Calculated properties

At the r²SCAN+rVV10 level, one Cl2 molecule in Si32P4O74 model of phosphosilicate glass with one phosphorus atom per eight silicon atoms (at one cell's bottleneck, in a ring of 9 Si, 1 P and 10 O atoms, centred 2.17 Å from the nearest atom of the undisturbed glass, closest contact Cl to O 2.72 Å, at the transition state) (remark: the glass is a bond-switching model) shows an atoms-in-molecules (AIM) net molecular charge of 0.00 e, a bond distance within the molecule of 1.976 angstrom, a displacement of the most displaced atom of the amorphous host of 1.14 angstrom and a ΔE_strain of the amorphous host of 0.95 eV.
According to r²SCAN+rVV10, one CO2 molecule in amorphous As2Se3 (at one cell's lowest site, centred 2.54 Å from the nearest atom of the undisturbed glass, closest contact O to As 2.93 Å, at rest) (remark: a learned potential made the glass) has an atoms-in-molecules (AIM) net molecular charge of -0.10 e, a max. bond length (molecule) of 1.169 angstrom, a displacement of the most displaced atom of the amorphous host of 0.72 angstrom and a ΔE_strain of the amorphous host of 0.11 eV.
At the r²SCAN+rVV10 level, one H2O molecule in non-crystalline Nb2O5 (saddle point at a single cell's diffusion bottleneck, whose center is 1.68 Å from the closest atom of the guest-free glass, closest contact d(H–O) = 1.69 Å) (remark: a learned potential made the glass; bonds of the glass change; for the intact gas, which may also react with the glass; what the saddle joins is unconfirmed; the barrier is only a lower bound for its path; one of the path's saddles is unconfirmed, so the barrier may be too low; a lower path may be missing) shows an atoms-in-molecules (AIM) net molecular charge of 0.04 e, a max. bond length (molecule) of 0.991 angstrom, a displacement of the most displaced atom of the amorphous host of 0.88 angstrom, a ΔE_strain of the amorphous host of 1.28 eV and a strain energy remaining after removal of the gas of 0.14 eV.
At the r²SCAN+rVV10 level, one Cl2 molecule in amorphous GeS2 (at one cell's bottleneck, centred 1.77 Å from the nearest atom of the undisturbed glass, closest contact Cl to S 3.04 Å, at the transition state) (remark: a learned potential made the glass; for the intact gas, which may also react with the glass; the gas reacts beyond the saddle; the barrier is only a lower bound for its path) shows an atoms-in-molecules (AIM) net molecular charge of -0.06 e, a bond distance within the molecule of 1.994 angstrom, a displacement of the most displaced atom of the amorphous host of 1.53 angstrom and a ΔE_strain of the amorphous host of 0.82 eV.
According to r²SCAN+rVV10, one H2 molecule in non-crystalline Zr2Al2O7 (at one cell's bottleneck, in a ring of 3 Al, 1 Zr and 4 O atoms, centred 1.64 Å from the nearest atom of the undisturbed glass, closest contact H to O 1.76 Å, at the transition state) (remark: a learned potential made the glass; for the intact gas, which may also react with the glass; a lower path may be missing) has an atoms-in-molecules (AIM) net molecular charge of -0.06 e, a bond distance within the molecule of 0.759 angstrom, a displacement of the most displaced atom of the amorphous host of 0.51 angstrom and a ΔE_strain of the amorphous host of 0.78 eV.
At the r²SCAN+rVV10 level, one N2 molecule in non-crystalline MgAl2O4 (solute at rest in its lowest-energy site in one amorphous cell, centred 1.59 Å from the nearest atom of the solute-free host, minimum solute–host separation r(N–Mg) = 2.27 Å) (remark: a learned potential made the glass; bonds of the glass change) shows an atoms-in-molecules (AIM) net molecular charge of -0.14 e, a bond distance within the molecule of 1.117 angstrom, a displacement of the most displaced atom of the amorphous host of 1.91 angstrom, a ΔE_strain of the amorphous host of 0.59 eV and a strain energy remaining after removal of the gas of 0.28 eV.
At the r²SCAN+rVV10 level, one HF molecule in BSG dielectric containing four boron atoms per 15 silicon atoms (represented by Si30B8O72) (at one cell's bottleneck, in a ring of 8 Si and 8 O atoms, centred 1.85 Å from the nearest atom of the undisturbed glass, closest contact H to O 1.63 Å, at the transition state) (remark: the glass is a bond-switching model) shows an atoms-in-molecules (AIM) net molecular charge of -0.04 e, a bond distance within the molecule of 0.954 angstrom, a displacement of the most displaced atom of the amorphous host of 0.88 angstrom and a ΔE_strain of the amorphous host of 0.32 eV.
According to r²SCAN+rVV10, one N2 molecule in a-SiOₓ (x = 1.75, Si40O70 model) (at one cell's bottleneck, in a ring of 7 Si and 7 O atoms, centred 1.9 Å from the nearest atom of the undisturbed glass, closest contact N to O 2.51 Å, at the transition state) (remark: the glass is a bond-switching model) has an atoms-in-molecules (AIM) net molecular charge of -0.02 e, a bond distance within the molecule of 1.112 angstrom, a displacement of the most displaced atom of the amorphous host of 0.92 angstrom and a ΔE_strain of the amorphous host of 0.66 eV.